Simulation summary

FeKMo<sub>2</sub>O<sub>8</sub> in P-3m1, no. 164, element: O by r²SCAN+U => energy of a vacancy of O in a face 3.25 eV
Mg2MoO4 in P4122, element: O by r²SCAN+U => energy of a vacancy of O in a face 4.42 eV
inverse trirutile O<sub>6</sub>V<sub>2</sub>W, element: O by r²SCAN+U => energy of a vacancy of O in a face 3.19 eV
Bi<sub>2</sub>CdO<sub>6</sub> in P-31m, no. 162, element: O by r²SCAN => energy of a vacancy of O in a face 0.79 eV
O<sub>4</sub>TiV in C222<sub>1</sub>, no. 20 by r²SCAN+U => energy of a vacancy of O in a face 3.89 eV
ordered inverse spinel Mg<sub>2</sub>MnO<sub>4</sub>, element: O, face: (0 0 1) by r²SCAN => energy of a vacancy of O in a face 2.79 eV
V2O5 in P4/n by r²SCAN+U => energy of a vacancy of O in a face 2.07 eV
Fe<sub>13</sub>O<sub>20</sub> in P2<sub>1</sub>/c, no. 14, element: O, face: (0 1 1) by r²SCAN+U => energy of a vacancy of O in a face 0.32 eV